Computed values

According to r2SCAN+rVV10, SrV2O2F8 (space group C2/m) has a CBM effective mass of 17.00 m_0.